Calculated properties

reaction AlBr2I* → AlBr2* + I* on Al-terminated D023-ZrAl3(110) by harmonic transition-state theory on optB88-vdW//rev-vdW-DF2 (remark: the same calculation in rev-vdW-DF2 missed its lab check on barriers; the saddle is mainly another motion than the bond's breaking) -> lg(k_fwd/s⁻¹) at 200 °C 11.9, lg(k_fwd/s⁻¹) at 300 °C 12.0, lg(k_fwd/s⁻¹) at 400 °C 12.0, log10 of the reverse rate constant in s⁻¹ at 300 °C, per site at unit coverages 10.3, log10 of the reaction probability per gas-surface collision at 300 °C 0.0
the reaction Mo(CH2CHCH2)Cp(CO)2* → Mo(CH2CHCH)Cp(CO)2* + H* on Mo(110) precovered with 9.1 CO per nm², 1.75 nm² cell by harmonic transition-state theory on RPBE//rev-vdW-DF2 (remark: may be too fast, as any rise to the separated fragments isn't counted; the reactant is unbound in this method, so this means little) -> lg(k_fwd/s⁻¹) at 200 °C 9.2, lg(k_fwd/s⁻¹) at 300 °C 10.0, lg(k_fwd/s⁻¹) at 400 °C 10.6
the reaction Ru(PF3)4* → Ru(PF3)3* + PF3* on Al/Ru-terminated RuAl(110) by harmonic transition-state theory on RPBE//rev-vdW-DF2 -> lg(k_fwd/s⁻¹) at 200 °C 9.4, lg(k_fwd/s⁻¹) at 300 °C 10.0, lg(k_fwd/s⁻¹) at 400 °C 10.5, log10 of the reverse rate constant in s⁻¹ at 300 °C, per site at unit coverages -2.5
reaction Ir(MeCp)(cod)* → Ir(cod)* + (MeCp)* on Ir(211) precovered with 7.7 O per nm², 1.82 nm² cell, cod: 1,5-cyclooctadiene by harmonic transition-state theory on RPBE//rev-vdW-DF2 (remark: an adsorbed state may be short-lived; may be too fast, as any rise to the separated fragments isn't counted) -> lg(k_fwd/s⁻¹) at 200 °C -12.9, lg(k_fwd/s⁻¹) at 300 °C -8.8, lg(k_fwd/s⁻¹) at 400 °C -5.9
surface reaction NiHCl* + H* → NiCl* + H2* on the Al-terminated NiAl(100) surface by harmonic transition-state theory on r2SCAN+rVV10//rev-vdW-DF2 (remark: the same calculation in rev-vdW-DF2 missed its lab check on barriers; no saddle was found on the path) -> 200 °C forward rate constant per site at unit coverages, log10(k/s⁻¹) 0.5, 300 °C forward rate constant per site at unit coverages, log10(k/s⁻¹) 3.5, 400 °C forward rate constant per site at unit coverages, log10(k/s⁻¹) 5.5, log10 of the reverse rate constant in s⁻¹ at 300 °C, per site at unit coverages 12.2
the reaction SiH2Cl2* → SiHCl2* + H* on Si-terminated CoSi2(111) precovered with 3.6 CO per nm², 1.12 nm² cell by harmonic transition-state theory on optB88-vdW//rev-vdW-DF2 (remark: the same calculation in rev-vdW-DF2 missed its lab check on clean surfaces' barriers) -> lg(k_fwd/s⁻¹) at 200 °C 2.9, lg(k_fwd/s⁻¹) at 300 °C 4.5, lg(k_fwd/s⁻¹) at 400 °C 5.6, log10 of the reverse rate constant in s⁻¹ at 300 °C, per site at unit coverages 2.6, log10 of the reactive sticking coefficient at 300 °C, neglecting site blocking by the layer -6.6
AlI3(a) → AlI2(a) + I(a) on Al-terminated Al3Ti(110) predosed to a coverage of 15.0 F atoms/nm², A = 1.4 nm² by harmonic transition-state theory on RPBE//rev-vdW-DF2 (remark: the surface itself rearranges; it may split as it lands; the layer has a lower arrangement that the search missed; the layer rearranges into a higher form than its reference, and a lower one may exist; may include a further rebuilding of the surface; only an estimate, as no saddle converged; may be too fast, as any rise to the separated fragments isn't counted) -> lg(k_fwd/s⁻¹) at 200 °C -7.9, lg(k_fwd/s⁻¹) at 300 °C -4.4, lg(k_fwd/s⁻¹) at 400 °C -1.9
reaction Hf(NH2)Cp2Cl2* → Hf(HCl)Cp2(NH)Cl* on Hf/N-terminated HfN(100) by harmonic transition-state theory on optB88-vdW//rev-vdW-DF2 (remark: the same calculation in rev-vdW-DF2 missed its lab check on barriers; an adsorbate's ring lies on the surface, and has nearly left its metal; the path's real top is probably higher; only an estimate, as no saddle converged) -> lg(k_fwd/s⁻¹) at 200 °C -13.6, lg(k_fwd/s⁻¹) at 300 °C -9.0, lg(k_fwd/s⁻¹) at 400 °C -5.7, log10 kr (s⁻¹) for the reverse reaction at 300 °C 1.8